First-principles data

DFT (r2SCAN) predicts that TiPt3 (P63/mmc) has a plasma frequency of 1.70 eV, a rms Fermi velocity of 2.86 ×10⁵ m/s, a resistivity times mean free path of 62.7 ×10⁻¹⁶ Ω m², a lowest plasma frequency of 1.68 eV, a highest plasma frequency of 1.75 eV and a resistivity times mean free path along best axis of 48.0 ×10⁻¹⁶ Ω m².

DFT (r2SCAN) gives tetragonal Zr-Ag-Au compound Zr4AgAu (P4/mmm) a formation energy of -0.28 eV/atom.

r2SCAN+U gives monoclinic CuV2(PO4)3 (C2) an electrons per atom (filled shells, Cu 3d) of 9.5, a band centre from the Fermi level (filled shells, Cu 3d) of -1.68 eV, an electrons per atom (filled shells, V 3d) of 2.9, a band centre from the Fermi level (filled shells, V 3d) of -4.03 eV, an electrons per atom (filled shells, P 3p) of 1.0 and a band centre from the Fermi level (filled shells, P 3p) of -7.09 eV.

DFT (r2SCAN) predicts that ThIrAl (P-62m) has a shear modulus of 51.2 GPa, a Young's modulus of 137 GPa, a Poisson ratio of 0.34, a density of 12.1 g/cm³, a hydrostatic bulk modulus of 135 GPa and a universal anisotropy index of 0.20.

DFT (r2SCAN) predicts that monoclinic K-Na-Mg-Sn compound K3NaMg2Sn2 (Pm) has a distance to the next valence band of 0.28 eV.

DFT (r2SCAN) gives rhombohedral Ba-Ni-Cu compound BaNi2Cu (R3m) a unscreened plasma energy of free electrons of 4.26 eV, a least unscreened plasma energy over polarisations of 2.40 eV, a lowest plasmon of 6.92 eV, a plasmonic quality −ε1/ε2 at 633 nm of 0.05, a sunlight absorbed by an opaque piece of 45 % and a daylight through a 10 nm film of 31 %.

DFT (r2SCAN) predicts that rhombohedral silver tantalum fluoride (AgTaF6) (R-3) has a field gradient Vzz (F) of 5.08 ×10²¹ V/m² and a field gradient's asymmetry (F) of 0.20.

DFT (r2SCAN) gives tetragonal Cu-Ag compound CuAg8 (I4/mmm) a mean Bader basin volume (Cu) of 12.5 Å³ and a mean Bader basin volume (Ag) of 17.2 Å³.

r2SCAN+rVV10 gives triclinic C10H20O3S2 (P-1) a nearest neighbours (C–H) of 1.09 Å, a nearest neighbours (C–O) of 1.42 Å and a nearest neighbours (C–S) of 1.81 Å.

DFT (r2SCAN) gives rhombohedral La-Au-Al compound LaAu12Al6 (R-3m) a states at the Fermi level per eV per atom of its element (La 5d) of 0.46, a states at the Fermi level per eV per atom of its element (La 4f) of 0.094, a states at the Fermi level per eV per atom of its element (Au 5d) of 0.070 and a states at the Fermi level per eV per atom of its element (Al 3p) of 0.28.

DFT (r2SCAN) gives RhGaAl2 (Cmcm) an absorption of a small sphere in water (400 to 700 nm) of 11 μm²/μm³ and an absorption of a small sphere in water (700 to 1350 nm) of 4.8 μm²/μm³.

hybrid DFT (HSE06) gives C8H9N3O (P-1) a calculated least direct gap of 3.05 eV and a calculated band gap with spin-orbit coupling of 2.99 eV.